Calculated properties

1. gas-phase reaction VCl4 → VCl3 + Cl: PBE0-D3(BJ) interatomic distance from vanadium to the chlorine atom of the leaving ligand in the reactant 2.125 angstrom, cumulative Wiberg-Mayer bond order of the leaving ligand to the remaining fragment 1.05, inverse compliance constant of the breaking bond 277 N/m, Bader charge of the leaving ligand in the reactant -0.47 e, bond snapping energy (electronic, unrelaxed fragments) 333 kJ/mol